DFT results

Calculations on the NbO4Ti (010) surface (Cmmm) (13.6 Å film) with GGA-PBEsol (remark: doubtful: it includes the strain energy of another functional's geometry) yield a surface energy of 0.58 J/m².
With GGA-PBE, we obtain for the O4ScTa (100) surface (Cmmm) (6.7 Å film) (remark: doubtful: it includes the strain energy of another functional's geometry) a surface energy of 1.32 J/m².
Calculations on the AgAl (001) surface (I4_1/amd) (8.4 Å film) with r2SCAN meta-GGA (remark: doubtful: it includes the strain energy of another functional's geometry) yield a surface energy of 1.12 J/m².
With GGA-PBE, we obtain for the fluorite-type CoSi2 (111) surface (Fm-3m) (15.3 Å film) (remark: doubtful: it includes the strain energy of another functional's geometry) a surface energy of 1.45 J/m².
Calculations on the O4TiW (100) surface (I-4m2) (7.8 Å film) with GGA-PBE (remark: doubtful: it includes the strain energy of another functional's geometry) yield a surface energy of 0.74 J/m².
With PW91, we obtain for the AlGaSr (11-20) surface (P-6m2) (10.9 Å film) (remark: doubtful: it includes the strain energy of another functional's geometry) a surface energy of 0.99 J/m².
Calculations on the MoRu (11-20) surface (P-6m2) (5.5 Å film) with GGA-PBE yield a surface energy of 2.67 J/m².
With GGA-PBE, we obtain for the (001) surface of CaWO4 (I41/a) (5.8 Å film) a surface energy of 0.38 J/m².
With PET-OMat-S+D3(BJ) (machine-learned potential), we obtain for a (111)-oriented surface of cuprite (Cu2O) (9.8 Å film) a surface energy of 1.20 J/m².
Calculations on the CMoTi (100) surface (I-4m2) (8.5 Å film) with DFT-LDA (remark: doubtful: it includes the strain energy of another functional's geometry) yield a surface energy of 2.60 J/m².
Calculations on the Si4TiV (001) surface (P2/c) (8.1 Å film) with PET-OMat-S (machine-learned potential) yield a surface energy of 2.32 J/m².
With vdW-DF-cx, we obtain for the B2FeNi (010) surface (P2_1/m) (9.1 Å film) (remark: doubtful: it includes the strain energy of another functional's geometry) a surface energy of 3.43 J/m².
With rSCAN, we obtain for the α-cristobalite GeO2 (100) surface (9.9 Å film) (remark: doubtful: it includes the strain energy of another functional's geometry) a surface energy of 0.54 J/m².
Calculations on the B20 OsSi (001) surface (4.8 Å film) with PW91 (remark: doubtful: it includes the strain energy of another functional's geometry) yield a surface energy of 2.37 J/m².
Calculations on the HfO4W (100) surface (P-1) (10.0 Å film) with DFT-LDA (remark: doubtful: it includes the strain energy of another functional's geometry) yield a surface energy of 2.35 J/m².
With MEAM (force field), we obtain for the Ni2Pd (100) surface (Immm) (6.6 Å film) a surface energy of 1.82 J/m².
With r2SCAN meta-GGA, we obtain for the body-centered cubic Ta (110) surface (20.9 Å film) (remark: doubtful: it includes the strain energy of another functional's geometry) a surface energy of 2.54 J/m². Measurements on Ta (bcc, Im-3m) find a mean surface energy of 2.9 J/m² (best value, extrapolated to 0 K).
With GGA-PBE, we obtain for the AsNbPTa (100) surface (Imm2) (10.0 Å film) (remark: doubtful: it includes the strain energy of another functional's geometry) a surface energy of 2.41 J/m².
With r2SCAN meta-GGA, we obtain for the GeSiTi (110) surface (F222) (8.4 Å film) a surface energy of 1.96 J/m².
Calculations on the ordered Ba0.5Ca0.5F2 (11-20) surface (R-3m) (4.1 Å film) with optB88-vdW (remark: doubtful: it includes the strain energy of another functional's geometry) yield a surface energy of 0.52 J/m².
Calculations on the CdPbSeTe (11-20) surface (R3m) (8.5 Å film) with DFT-LDA yield a surface energy of 0.40 J/m².
With r2SCAN meta-GGA, we obtain for the (010) surface of Ag2PdO2 (Immm) (9.1 Å film) a surface energy of 0.94 J/m².
Calculations on the Ni (001) surface (Fm-3m) (3.5 Å film) with GGA-PBEsol yield a surface energy of 2.58 J/m². In experiments on Ni (Fm-3m), the mean surface energy is 1.73 J/m².
Calculations on the In3ScTe4 (100) surface (I-42m) (4.1 Å film) with GGA-PBE (remark: doubtful: it includes the strain energy of another functional's geometry) yield a surface energy of 0.09 J/m².